Computed values

compound & space group & system & functional & result \\
\hline
Ti$_8$CN & Fm-3m & - & PET-MAD-S 1.6 (machine-learned potential) & volume 14.7 Å³ per atom \\
Cs$_2$KRbSeS & I2$_1$2$_1$2$_1$ & - & hybrid DFT (HSE06) & calculated band gap 2.69 eV \\
Sc$_4$In$_2$C & I4/mmm & - & SOGGA & density of states within about 0.2 eV of the Fermi level 0.665 states/eV per atom \\
BaGa & R-3m & -1.5% strain applied along the [11-20] axis & hybrid DFT (HSE06) & volume 39.4 Å³ per atom \\